Relaxed structures from a DFT study of Cd on Zn's site at the Zn core of the 30° Shockley partial in ZnTe (F-43m)

They can include metastable forms and reference structures, such as a clean host or a free molecule. Learned potentials proposed many of the starting structures, and made any amorphous part.

Carriers that the clean core traps (288 Te and 288 Zn atoms, charge -1, net moment 1 μB), relaxed in r2SCAN:
576
Lattice="23.1802 -21.2111 1.0321 21.8721 21.2111 -1.1864 0 0 17.2967" pbc="T T T"
Te 11.875 10.115 -0.566
Zn 29.397 11.064 -0.531
Te 29.393 13.689 -0.492
Te 16.929 6.585 -0.389
Te 24.458 6.618 -0.355
Zn 19.424 7.471 -0.352
Zn 26.936 7.523 -0.421
Te 19.411 10.125 -0.381
Te 26.911 10.158 -0.435
Zn 14.381 10.993 -0.448
Zn 21.908 11.017 -0.377
Te 14.408 13.663 -0.433
Te 21.921 13.665 -0.351
Zn 16.921 14.536 -0.359
Zn 24.42 14.566 -0.384
Zn 24.525 3.975 -0.277
Te 24.46 17.209 -0.309
Zn 19.495 18.092 -0.256
Zn 22.239 0.437 -0.083
Zn 29.678 0.498 -0.118
Zn 14.734 0.343 0
Zn 19.902 -3.096 0.105
Zn 27.44 -3.104 0.141
Te 17.429 -3.983 0.17
Te 32.581 -3.909 0.27
Te 15.008 -7.517 0.354
Zn 32.567 -6.6 0.37
Zn 12.474 -3.081 0.354
Zn 10.017 -6.63 0.589
Te 10.001 -4.024 0.643
Zn 35.12 -3.132 0.67
Te 40.157 -4.017 0.758
Zn 5.09 -3.087 0.811
Te 42.804 -0.46 0.916
Te 5.181 -0.44 0.931
Te 35.366 -0.452 1.002
Zn 40.337 0.448 0.988
Zn 2.736 0.459 1.032
Te 40.541 3.094 1.195
Zn 5.516 3.974 1.28
Zn 35.685 4.087 1.355
Te 35.672 6.702 1.414
Zn 8.107 7.467 1.485
Zn 33.165 0.728 1.567
Te 10.688 2.974 1.567
Te 33.174 3.286 1.598
Zn 30.663 7.575 1.613
Te 30.653 10.197 1.619
Zn 13.171 3.899 1.72
Te 13.151 6.573 1.673
Te 28.196 6.647 1.738
Te 15.649 10.118 1.722
Zn 25.657 11.04 1.736
Zn 28.155 14.585 1.683
Zn 28.235 4.014 1.812
Te 20.702 6.605 1.818
Zn 15.652 7.454 1.758
Zn 23.19 7.495 1.805
Te 23.166 10.141 1.782
Zn 18.151 11 1.777
Te 18.174 13.655 1.799
Te 25.66 13.679 1.766
Zn 20.678 14.547 1.816
Te 18.287 3.07 1.877
Te 25.785 3.085 1.895
Zn 20.769 3.956 1.899
Te 20.73 17.197 1.891
Zn 23.236 18.106 1.866
Zn 11.17 0.301 1.982
Te 23.502 -0.454 2.097
Te 30.953 -0.445 2.078
Zn 18.502 0.428 2.094
Zn 25.965 0.445 2.069
Te 16.053 -0.472 2.167
Te 26.153 -18.102 2.287
Zn 21.175 -17.214 2.32
Te 21.175 -3.979 2.276
Te 28.734 -3.968 2.334
Zn 16.168 -3.107 2.337
Zn 23.658 -3.099 2.261
Te 21.247 -14.567 2.395
Te 28.754 -14.576 2.406
Zn 23.755 -13.682 2.377
Te 23.775 -11.03 2.398
Zn 26.281 -10.155 2.418
Zn 18.78 -10.142 2.435
Te 18.751 -7.504 2.412
Te 26.271 -7.499 2.381
Zn 21.239 -6.622 2.363
Zn 28.777 -6.634 2.434
Zn 31.247 -3.115 2.39
Zn 16.301 -13.652 2.485
Te 31.301 -11.067 2.506
Te 16.287 -11.023 2.516
Zn 13.756 -6.647 2.532
Te 13.717 -4.031 2.484
Zn 33.808 -10.187 2.611
Te 33.821 -7.504 2.559
Zn 11.281 -10.147 2.682
Te 11.267 -7.529 2.724
Zn 36.337 -6.655 2.758
Te 36.379 -3.985 2.846
Zn 8.807 -3.1 2.848
Te 6.304 -3.997 2.947
Zn 38.915 -3.123 2.926
Te 8.86 -0.475 3.084
Te 39.059 -0.461 3.134
Zn 6.439 0.481 3.088
Zn 44.075 0.452 3.08
Te 1.48 -0.45 3.178
Zn 36.606 0.497 3.252
Te 6.776 3.11 3.446
Zn 39.331 4.007 3.373
Te 36.828 3.128 3.503
Zn 9.366 3.92 3.641
Zn 34.423 7.57 3.604
Te 9.352 6.591 3.671
Zn 31.9 4.096 3.808
Te 31.924 6.714 3.76
Zn 11.873 7.44 3.817
Te 11.88 10.123 3.762
Zn 29.391 11.077 3.79
Te 29.39 13.699 3.831
Te 14.508 3.05 3.938
Te 16.933 6.594 3.938
Zn 26.933 7.522 3.908
Te 19.412 10.128 3.944
Te 26.91 10.159 3.889
Zn 14.387 10.993 3.876
Zn 21.909 11.019 3.947
Te 14.416 13.659 3.885
Zn 24.421 14.568 3.939
Te 29.484 3.122 3.978
Zn 16.996 3.938 4.021
Te 24.455 6.618 3.969
Zn 19.429 7.476 3.974
Te 21.921 13.667 3.973
Zn 16.927 14.534 3.963
Te 24.458 17.21 4.012
Te 22.052 3.079 4.076
Zn 24.524 3.976 4.052
Zn 19.503 18.09 4.064
Zn 22.236 0.438 4.244
Zn 29.669 0.503 4.214
Te 12.356 -0.498 4.31
Te 19.775 -0.456 4.268
Te 27.227 -0.453 4.25
Zn 14.79 0.423 4.318
Te 24.935 -3.977 4.44
Zn 19.906 -3.098 4.431
Te 22.404 -18.11 4.468
Zn 24.922 -17.215 4.456
Te 24.997 -14.562 4.534
Te 22.5 -7.503 4.53
Zn 24.997 -6.628 4.532
Te 17.436 -3.992 4.498
Zn 27.429 -3.102 4.47
Te 17.514 -14.564 4.633
Zn 20.014 -13.677 4.566
Zn 27.518 -13.694 4.571
Te 20.023 -11.032 4.592
Te 27.54 -11.032 4.586
Zn 22.521 -10.151 4.56
Te 30.06 -7.498 4.612
Zn 17.492 -6.626 4.579
Te 32.586 -3.903 4.602
Zn 12.457 -3.106 4.636
Zn 15.035 -10.151 4.693
Zn 30.058 -10.174 4.662
Te 15.012 -7.526 4.684
Zn 32.566 -6.588 4.696
Te 12.537 -11.018 4.826
Zn 10.021 -6.644 4.908
Te 10.003 -4.031 4.981
Zn 35.124 -3.055 5.013
Te 40.168 -4.022 5.072
Zn 5.091 -3.09 5.129
Te 42.83 -0.464 5.23
Te 5.186 -0.442 5.239
Zn 40.371 0.448 5.284
Zn 2.739 0.46 5.348
Te 35.249 -0.4 5.372
Zn 10.045 0.302 5.407
Te 40.549 3.093 5.511
Zn 5.531 3.97 5.62
Zn 35.644 4.08 5.705
Te 35.671 6.699 5.744
Te 10.586 2.966 5.809
Zn 8.116 7.45 5.843
Zn 30.652 7.597 5.924
Te 30.648 10.216 5.937
Te 33.159 3.261 5.951
Te 13.127 6.521 5.999
Te 15.64 10.101 6.047
Zn 28.146 14.58 6.012
Zn 13.135 3.817 6.053
Te 20.704 6.606 6.143
Te 28.194 6.645 6.063
Zn 15.627 7.43 6.084
Zn 23.192 7.495 6.131
Te 23.165 10.14 6.106
Zn 18.143 10.992 6.103
Zn 25.655 11.037 6.06
Te 18.171 13.65 6.125
Te 25.654 13.675 6.09
Zn 20.676 14.545 6.142
Te 18.294 3.071 6.207
Te 25.786 3.088 6.223
Zn 20.774 3.957 6.226
Zn 28.244 4.006 6.157
Te 20.73 17.196 6.218
Zn 23.239 18.105 6.192
Te 23.496 -0.453 6.424
Te 30.89 -0.451 6.394
Zn 18.506 0.427 6.413
Zn 25.96 0.448 6.396
Te 16.057 -0.465 6.484
Te 26.162 -18.103 6.611
Zn 21.178 -17.213 6.64
Te 21.174 -3.979 6.604
Zn 16.157 -3.104 6.648
Zn 23.656 -3.098 6.588
Te 21.249 -14.567 6.717
Te 28.759 -14.579 6.738
Zn 23.754 -13.682 6.699
Te 23.773 -11.031 6.721
Zn 26.279 -10.157 6.74
Te 18.751 -7.505 6.74
Te 26.266 -7.502 6.703
Zn 21.239 -6.623 6.689
Te 28.722 -3.976 6.656
Zn 31.224 -3.091 6.701
Zn 33.192 0.738 6.695
Zn 16.296 -13.655 6.812
Te 31.304 -11.077 6.842
Te 16.289 -11.026 6.843
Zn 18.78 -10.142 6.761
Zn 13.754 -6.628 6.846
Zn 28.77 -6.635 6.753
Te 13.702 -4.012 6.8
Zn 33.806 -10.183 6.937
Te 33.823 -7.504 6.881
Zn 11.28 -10.137 7.005
Te 11.268 -7.518 7.052
Zn 36.344 -6.664 7.072
Te 36.406 -4.002 7.143
Zn 8.767 -3.062 7.152
Zn 38.937 -3.131 7.243
Te 6.286 -4.008 7.272
Te 39.143 -0.477 7.434
Zn 6.477 0.392 7.409
Zn 44.079 0.451 7.407
Te 8.871 -0.508 7.543
Te 1.488 -0.45 7.502
Zn 36.694 0.424 7.482
Zn 39.332 3.999 7.69
Te 6.761 3.057 7.783
Te 36.851 3.083 7.802
Zn 34.421 7.586 7.92
Zn 9.352 3.789 7.986
Te 9.361 6.51 8.013
Zn 31.919 4.185 8.101
Te 31.909 6.781 8.079
Zn 11.861 7.428 8.134
Te 11.876 10.113 8.083
Zn 29.393 11.074 8.119
Zn 26.935 7.525 8.229
Te 26.91 10.161 8.214
Zn 14.383 10.988 8.198
Te 14.413 13.655 8.209
Te 29.391 13.697 8.157
Te 14.493 3.011 8.265
Te 29.516 3.108 8.298
Zn 16.969 3.926 8.337
Te 16.929 6.586 8.259
Te 24.457 6.619 8.295
Zn 19.424 7.472 8.296
Te 19.411 10.125 8.268
Zn 21.908 11.018 8.271
Te 21.921 13.666 8.298
Zn 16.924 14.531 8.289
Zn 24.42 14.567 8.265
Te 24.458 17.209 8.34
Te 22.052 3.08 8.404
Zn 24.523 3.975 8.377
Zn 19.501 18.09 8.392
Te 12.339 -0.55 8.506
Te 19.769 -0.453 8.597
Te 27.199 -0.453 8.586
Zn 14.735 0.343 8.648
Zn 22.234 0.438 8.573
Zn 29.646 0.45 8.552
Te 22.403 -18.11 8.791
Zn 24.922 -17.216 8.777
Te 17.428 -3.982 8.819
Te 24.934 -3.98 8.766
Zn 19.901 -3.095 8.755
Zn 27.426 -3.098 8.792
Te 24.995 -14.562 8.857
Zn 20.016 -13.679 8.89
Zn 27.512 -13.688 8.892
Te 20.025 -11.035 8.916
Te 27.539 -11.026 8.908
Zn 22.523 -10.152 8.885
Te 22.501 -7.504 8.855
Te 30.062 -7.487 8.931
Zn 17.49 -6.617 8.903
Zn 24.997 -6.629 8.857
Te 32.596 -3.898 8.906
Te 17.519 -14.57 8.955
Zn 30.054 -10.159 8.981
Zn 15.037 -10.138 9.014
Te 15.009 -7.512 9.003
Zn 32.569 -6.583 9.014
Zn 12.474 -3.078 9.003
Te 12.54 -11.004 9.148
Zn 10.017 -6.626 9.238
Te 10.001 -4.021 9.291
Zn 35.149 -3.119 9.301
Te 40.166 -4.023 9.405
Zn 33.154 0.737 9.36
Zn 5.09 -3.088 9.46
Te 42.83 -0.464 9.562
Te 5.179 -0.44 9.581
Zn 40.369 0.447 9.622
Te 35.452 -0.475 9.65
Zn 2.734 0.459 9.682
Te 40.55 3.093 9.836
Zn 5.515 3.974 9.929
Zn 35.66 4.075 9.964
Te 35.675 6.696 10.051
Zn 8.107 7.468 10.133
Te 10.688 2.974 10.215
Te 33.182 3.238 10.194
Te 13.151 6.573 10.322
Zn 30.652 7.599 10.263
Te 30.648 10.217 10.273
Zn 28.155 14.586 10.335
Zn 13.171 3.899 10.368
Zn 28.247 4.008 10.433
Te 28.195 6.647 10.386
Zn 15.652 7.454 10.407
Te 15.649 10.118 10.372
Te 23.165 10.142 10.431
Zn 18.151 10.999 10.427
Zn 25.657 11.042 10.385
Te 25.66 13.681 10.416
Te 18.286 3.072 10.527
Te 25.79 3.09 10.546
Zn 20.768 3.958 10.549
Te 20.701 6.607 10.468
Zn 23.19 7.497 10.454
Te 18.174 13.655 10.451
Zn 20.678 14.547 10.466
Te 20.729 17.197 10.544
Zn 23.236 18.106 10.517
Zn 11.17 0.301 10.631
Te 31.08 -0.38 10.666
Zn 18.501 0.43 10.745
Zn 25.957 0.449 10.73
Te 16.053 -0.471 10.817
Te 23.496 -0.452 10.755
Te 26.152 -18.103 10.936
Te 21.174 -3.978 10.926
Zn 23.658 -3.097 10.911
Zn 21.18 -17.213 10.966
Te 21.252 -14.566 11.042
Zn 23.758 -13.68 11.024
Te 23.778 -11.027 11.046
Te 26.277 -7.493 11.027
Zn 21.24 -6.622 11.012
Te 28.748 -3.953 10.971
Zn 16.169 -3.106 10.986
Zn 31.242 -3.027 10.982
Te 28.754 -14.575 11.055
Zn 16.299 -13.654 11.127
Zn 18.781 -10.142 11.083
Zn 26.284 -10.15 11.065
Te 18.752 -7.504 11.061
Zn 28.783 -6.618 11.075
Te 13.717 -4.028 11.133
Te 31.302 -11.067 11.154
Te 16.289 -11.024 11.163
Te 33.822 -7.504 11.202
Zn 13.757 -6.644 11.181
Zn 33.808 -10.186 11.258
Zn 11.28 -10.14 11.33
Te 11.268 -7.523 11.373
Zn 36.344 -6.672 11.4
Te 36.398 -4.006 11.477
Zn 8.807 -3.099 11.497
Te 6.304 -3.996 11.597
Zn 38.927 -3.128 11.572
Te 8.859 -0.474 11.734
Zn 6.438 0.481 11.737
Zn 44.075 0.452 11.737
Te 39.108 -0.467 11.774
Te 1.48 -0.45 11.831
Zn 36.669 0.505 11.824
Zn 39.341 4.009 12.011
Te 6.775 3.11 12.095
Te 36.84 3.13 12.117
Zn 34.427 7.57 12.231
Zn 9.366 3.92 12.289
Te 9.352 6.591 12.32
Zn 31.914 4.091 12.365
Te 31.93 6.71 12.389
Te 11.88 10.124 12.41
Zn 29.391 11.078 12.448
Zn 11.872 7.441 12.465
Te 26.91 10.16 12.539
Zn 14.387 10.992 12.527
Te 14.415 13.658 12.539
Te 29.39 13.7 12.485
Te 14.508 3.05 12.586
Te 29.499 3.123 12.611
Te 16.933 6.595 12.587
Te 24.455 6.621 12.619
Zn 19.428 7.477 12.623
Zn 26.934 7.523 12.55
Te 19.412 10.129 12.594
Zn 21.909 11.019 12.596
Te 21.921 13.667 12.623
Zn 16.926 14.534 12.614
Zn 24.42 14.568 12.589
Te 22.052 3.081 12.726
Zn 16.995 3.94 12.67
Zn 24.524 3.979 12.695
Te 24.458 17.21 12.663
Zn 19.501 18.09 12.718
Zn 29.725 0.497 12.783
Te 19.776 -0.455 12.921
Te 27.27 -0.444 12.888
Zn 22.236 0.439 12.9
Te 12.355 -0.497 12.959
Zn 14.789 0.423 12.967
Te 22.403 -18.109 13.119
Zn 24.922 -17.215 13.106
Te 17.438 -3.991 13.148
Te 24.947 -3.97 13.087
Zn 19.907 -3.097 13.081
Zn 27.443 -3.093 13.104
Te 24.998 -14.562 13.183
Zn 20.018 -13.674 13.212
Zn 27.518 -13.692 13.219
Te 20.027 -11.03 13.24
Te 27.541 -11.03 13.233
Zn 22.525 -10.147 13.207
Te 22.506 -7.499 13.178
Zn 17.493 -6.626 13.227
Zn 25.003 -6.622 13.177
Te 32.578 -3.897 13.219
Te 17.519 -14.562 13.276
Zn 15.036 -10.151 13.338
Zn 30.058 -10.172 13.309
Te 15.013 -7.525 13.332
Te 30.061 -7.494 13.255
Zn 32.566 -6.587 13.335
Zn 12.456 -3.106 13.285
Te 12.538 -11.018 13.471
Zn 10.021 -6.643 13.559
Te 10.003 -4.031 13.63
Zn 35.115 -3.14 13.631
Te 40.164 -4.02 13.73
Zn 5.091 -3.09 13.779
Te 42.822 -0.463 13.89
Te 5.185 -0.442 13.89
Zn 40.362 0.449 13.95
Te 35.378 -0.457 13.958
Zn 2.738 0.46 14.001
Zn 10.045 0.302 14.056
Te 40.545 3.095 14.161
Zn 5.531 3.97 14.269
Zn 35.688 4.091 14.309
Te 35.675 6.704 14.38
Zn 33.173 0.728 14.481
Te 10.585 2.967 14.457
Zn 8.116 7.451 14.491
Te 33.178 3.286 14.55
Te 13.126 6.522 14.648
Zn 30.667 7.573 14.566
Te 30.654 10.196 14.588
Zn 13.134 3.817 14.702
Te 28.199 6.646 14.708
Zn 15.626 7.431 14.734
Te 15.639 10.103 14.699
Zn 25.655 11.036 14.709
Te 25.654 13.674 14.74
Zn 28.146 14.58 14.664
Zn 28.242 4.011 14.769
Te 20.704 6.607 14.792
Zn 23.191 7.496 14.779
Te 23.164 10.14 14.755
Zn 18.143 10.992 14.752
Te 18.17 13.651 14.777
Zn 20.675 14.546 14.792
Zn 23.238 18.106 14.842
Te 18.294 3.071 14.855
Te 25.79 3.087 14.866
Zn 20.774 3.959 14.873
Te 20.728 17.197 14.87
Te 30.964 -0.439 15.034
Zn 25.988 0.447 15.03
Te 16.056 -0.465 15.133
Te 23.518 -0.45 15.07
Zn 18.504 0.428 15.062
Zn 23.665 -3.095 15.233
Te 26.161 -18.103 15.261
Zn 21.178 -17.212 15.29
Zn 23.756 -13.68 15.347
Zn 21.243 -6.62 15.336
Te 21.181 -3.976 15.252
Te 28.74 -3.963 15.299
Zn 16.156 -3.105 15.296
Zn 31.252 -3.108 15.339
Te 21.249 -14.566 15.366
Te 28.759 -14.579 15.386
Te 23.776 -11.028 15.37
Zn 26.282 -10.152 15.388
Zn 18.783 -10.14 15.408
Te 18.754 -7.502 15.388
Te 26.273 -7.495 15.35
Zn 28.779 -6.628 15.398
Te 13.702 -4.014 15.448
Zn 16.305 -13.652 15.454
Te 31.303 -11.076 15.49
Te 16.29 -11.024 15.489
Te 33.819 -7.501 15.526
Zn 13.753 -6.63 15.494
Zn 33.805 -10.183 15.584
Zn 11.282 -10.143 15.651
Te 11.268 -7.524 15.7
Zn 36.34 -6.667 15.725
Te 36.388 -3.997 15.802
Zn 8.767 -3.062 15.801
Te 6.287 -4.008 15.922
Zn 38.923 -3.129 15.895
Te 39.089 -0.467 16.097
Zn 6.479 0.393 16.057
Zn 36.654 0.497 16.15
Zn 44.072 0.451 16.064
Te 8.872 -0.509 16.193
Te 1.483 -0.449 16.154
Zn 39.345 4.008 16.341
Te 6.761 3.058 16.431
Te 36.84 3.123 16.454
Zn 9.352 3.789 16.634
Zn 34.429 7.574 16.566
Zn 31.894 4.119 16.74
Te 9.361 6.511 16.661
Te 31.925 6.727 16.724
Zn 11.861 7.43 16.783
Te 14.492 3.01 16.914
Te 29.491 3.12 16.945
Te 22.054 3.079 17.049
Zn 16.969 3.925 16.985
Te 12.338 -0.552 17.154
Te 19.773 -0.453 17.242
Te 27.242 -0.453 17.223
Te 22.4 -18.11 17.443
Zn 24.92 -17.216 17.426
Te 24.944 -3.975 17.413
Te 24.994 -14.562 17.506
Zn 20.017 -13.676 17.538
Zn 27.511 -13.689 17.54
Zn 22.525 -10.149 17.533
Te 22.505 -7.501 17.503
Zn 25.002 -6.627 17.504
Te 17.518 -14.564 17.604
Te 20.026 -11.032 17.565
Te 27.537 -11.028 17.556
Zn 30.052 -10.162 17.629
Te 30.057 -7.49 17.581
Zn 17.489 -6.619 17.55
Zn 15.036 -10.143 17.661
Te 12.539 -11.016 17.795
